{"compound": "SnO2 (tin oxide)", "space_group": "C2/m", "method": "PBE", "mean first-shell distance ⟨R⟩ for the Sn site [Å]": 2.087}
{"compound": "Cu2InAlO4 (copper indium aluminum oxide)", "space_group": "C2/m", "system": "-1.6% strain applied along the [010] axis", "method": "LDA", "computed min. direct gap [eV]": 1.358}
{"compound": "HfPSbW", "space_group": "Imm2", "system": "(001) plane strained biaxially by +2.4%", "method": "r2SCAN", "D(E) averaged from about 0.2 eV below to about 0.2 eV above EF [states/eV per atom]": 0.166}
{"compound": "cubic Ag2O", "system": "(001) plane strained biaxially by +1.6%", "method": "PBE", "computed electronic band gap [eV]": 0.0, "experiment": "Ag2O (Pn-3m): band gap = 1.46 eV (p-type)"}
{"compound": "CSiTaW", "space_group": "R3m", "method": "PBE", "cell parameter a [Å]": 3.106, "unit-cell parameter c [Å]": 19.64, "theoretical density [g cm⁻³]": 12.29, "average nearest-neighbor distance ⟨dNN⟩ [Å]": 2.280, "smallest first-neighbour distance of carbon [Å]": 2.113, "distance from carbon to the furthest atom in its first coordination sphere [Å]": 2.177}
{"compound": "Sb3AgSn", "space_group": "Cm", "method": "PET-OMat-S (machine-learned potential)", "average volume per atom [A^3/atom]": 26}
{"compound": "TiTaC2 (titanium tantalum carbide)", "space_group": "P4/mmm", "system": "+1% strain applied along the [100] axis", "method": "r2SCAN", "lowest zone-centre optic mode frequency (negative when imaginary) [cm^-1]": 236.3}
{"compound": "Pb2HfSnO6 (lead hafnium tin oxide)", "space_group": "Pmm2", "system": "+1.6% uniaxial deformation along [100], cell otherwise fixed", "method": "PBEsol", "computed electronic band gap [eV]": 2.3}
{"compound": "CsCl-type HgLa", "space_group": "Pm-3m", "system": "(001) biaxial strain, ε∥ = +3%, ε⊥ = 0", "method": "WC", "D(E) averaged from about 0.2 eV below to about 0.2 eV above EF [states/eV per atom]": 1.532, "mean Fermi velocity ⟨vF⟩ [10⁵ m/s]": 2.858}
{"compound": "intermetallic RuCo7", "space_group": "Amm2", "system": "+1% strain applied along the [010] axis", "method": "PBE", "cell parameter a [Å]": 2.525, "lattice parameter b [Å]": 8.219, "unit-cell parameter c [Å]": 8.720, "theoretical density [g cm⁻³]": 9.426, "average nearest-neighbor distance ⟨dNN⟩ [Å]": 2.471, "smallest first-neighbour distance of ruthenium [Å]": 2.525}
{"compound": "InAlN2 (indium aluminum nitride)", "space_group": "Pmc21", "system": "(001) biaxial strain, ε∥ = +2.4%, ε⊥ = 0", "method": "PET-OMat-S (machine-learned potential)", "remark": "without LO-TO splitting", "ω_max(Γ) [cm^-1]": 656}
{"compound": "Zn2AgBiO4", "space_group": "Pmc21", "system": "+4.5% biaxial strain in the (001) plane", "method": "PBE+D3", "D(E) averaged from about 0.4 eV below to about 0.4 eV above EF [states/eV per atom]": 0.335}
{"compound": "CGe5Si4Zr2", "space_group": "P3m1", "method": "r2SCAN", "average volume per atom [A^3/atom]": 19}
{"compound": "CSi3", "space_group": "P3m1", "method": "PBEsol", "D(E) averaged from about 0.4 eV below to about 0.4 eV above EF [states/eV per atom]": 0.229}
{"compound": "ScTe2Bi3Se", "space_group": "R3m", "method": "vdW-DF-C09", "D(E) averaged from about 0.2 eV below to about 0.2 eV above EF [states/eV per atom]": 0.524}
{"compound": "ZrTiO4 (zirconium titanium oxide)", "space_group": "I-4m2", "system": "+1% uniaxial deformation along [110], cell otherwise fixed", "method": "PBEsol", "strain energy [meV per atom]": 0.898, "axial stress under uniaxial loading (tensile positive) [GPa]": 2.693}